Simulation summary

Q: What does rev-vdW-DF2 give for O-precovered Mo(110) (10.7 O per nm²) with adsorbed MoOF₃ (1.12 nm² cell) (remark: the layer rearranges into a higher form than its reference, and a lower one may exist; the layer has a lower arrangement that the search missed)?
A: The shortest Mo_ads–Mo_surf distance is 2.52 angstrom, the d_min(F–Mo), adsorbate F to surface Mo is 2.17 angstrom, the d_min(O–Mo), adsorbate O to surface Mo is 2.05 angstrom, the longest molybdenum-fluorine bond length in the adsorbate is 2.13 angstrom and the r(Mo–O) within the adsorbate is 2.04 angstrom.

Task: estimate the rev-vdW-DF2 result for the Mo₂N(001) slab (β phase, Mo/N termination) with Mo(NH₂)I adsorbed (remark: the program warned about an electronic state).
Answer: shortest Mo_ads–Mo_surf distance 2.27 angstrom, d_min(I–Mo), adsorbate I to surface Mo 2.85 angstrom, d_min(N–Mo), adsorbate N to surface Mo 2.16 angstrom, r(Mo–I) within the adsorbate 2.77 angstrom, r(Mo–N) within the adsorbate 2.09 angstrom and r(N–H) within the adsorbate 1.03 angstrom